Calculated properties

## wurtzite-structure GaN containing 16.7 at.% magnesium and 16.7 at.% tin relative to total cations, no applied stress, one SQS realization with cell contents Ga<sub>32</sub>Mg<sub>8</sub>Sn<sub>8</sub>N<sub>48</sub>
r²SCAN+rVV10 results
average Bader charge of Ga: 1.65 e
average Bader charge of Mg: 1.70 e
average Bader charge of Sn: 2.02 e
average Bader charge of N: -1.72 e

## amorphous In-Zn oxide (In:Zn = 1:1), O atom (bonded to 2 In and 2 Zn; 3.72 Å from the defect) at an O vacancy with one H 4.1 Å away (charge -1; as H on metal; the missing O was bonded to 2 In and 2 Zn; the metals nearest to the vacant site are Zn at 1.6 Å, In at 1.8 Å, In at 2.5 Å, In at 3.1 Å and Zn at 3.3 Å)
HSE06 on r²SCAN geometries results
remark: such values missed their lab check; a learned potential made the glass; metals trap two of the electrons, and in HSE06 such forms are almost never as stable as charge +1
C_Q(¹⁷O): 3.04 MHz

## m-HfO<sub>2</sub>(-111) surface with mixed hydroxylation, 2.3 bridging and 2.3 terminal OH per nm², reaction O-H* + FeCp2 → O-Fe(C5H5)* + CpH (first ligand exchange), lateral cell area of 1.31 nm²
ωB97M-V//r²SCAN+rVV10 results
remark: r2SCAN+rVV10 missed its lab check on barriers; a spin crossing wasn't calculated; its electronic state is in doubt; the path was followed in a higher electronic state
forward reaction barrier from the adsorbed state: 2.04 eV
transition-state energy relative to the separated reactants: 1.15 eV
ΔE‡_rev (adsorbed products): 0.49 eV
ΔE‡_overall, largest rise from any state to a subsequent one, desorption step included: 2.04 eV

## TS1 of Si-N scission by HF(aq) (silicon nitride modeled as the cluster Si(OH)<sub>3</sub>-NH<sub>2</sub>), no further explicit waters, etchant at 1 mol/L, associative path; at this point: Si-F forms
B3LYP-D4/C-PCM results
internuclear distance of the scissile Si–N bond to the leaving group: 1.834 Å
imaginary-mode frequency ν<sub>i</sub> (magnitude): 125 1/cm
length of the partially formed Si-F bond: 2.470 Å
angle of the bond being formed to the leaving-group bond: 73 °

## monoclinic ZrO<sub>2</sub> (#14), vacancy on the O sublattice neighboring Zr-site Nb, charge -2, spin 1/2, on the O site with 4 Zr at a mean 2.21 Å, about C1 symmetry, nucleus: Zr with 6 O at 2.11 to 2.24 Å, 3.12 Å from the atom with the most spin
PBEsol on HSE06 geometries results
remark: not checked against measurements
e²qQ/h (⁹¹Zr): -43.1 MHz

## Ge(100)-2×1 surface saturated with H–Ge–Ge–OH dimers, all oriented the same way within a row, Cl atom (in AlCl2; bonded to Al; one of 2 alike) of the adsorbed product of the step O-H* + AlCl3 → O-AlCl2* + HCl, adsorbed at an areal density of 0.78/nm²
r²SCAN ΔSCF on r²SCAN+rVV10 geometries results
remark: its lab check passed, but had no case like this; the product may have lower forms
Cl 2p3/2 binding energy (referenced to the vacuum level of the adsorbate-free surface, calibrated to one measured line): 203.67 eV

## bare Pd(111), C atom (in CO; bonded to O, and to 3 Pd of the surface) of reacted Mo(CO)6 (split into C5MoO5 (on Pd) and CO (on Pd)), coverage 0.95 per nm²
PBEsol ΔSCF on r²SCAN+rVV10 geometries results
remark: not checked against measurements; other products may be lower
C 1s core-level shift (work function of the adsorbate-free surface added) with respect to C bound to O and Mo in gaseous molybdenum hexacarbonyl: -2.26 eV

## amorphous oxide with a metal composition of In:Ga:Zn = 1:3:2, O atom (bonded to 1 In and 2 Ga at 1.87 to 2.18 Å), quenched structure 8, no defects
r²SCAN with semicore states results
remark: such values missed their lab check; a learned potential made the glass
C_Q(¹⁷O): 4.13 MHz